## PtFe₂Ti₃ [No. 123]
PET-OMat-S (machine-learned potential) results
elastic stiffness constant C44: 54.41 GPa
Hill-averaged Poisson ratio: 0.338
polycrystalline P-wave velocity: 5.478 km s⁻¹
polycrystalline shear wave velocity: 2.708 km s⁻¹
θD from elastic constants: 376.9 K

## NiCo₂Cu [No. 119]
EAM (force field) results
elastic stiffness constant C44: 105.7 GPa
Hill-averaged Poisson ratio: 0.319
polycrystalline P-wave velocity: 5.391 km s⁻¹
polycrystalline shear wave velocity: 2.781 km s⁻¹
θD from elastic constants: 413.9 K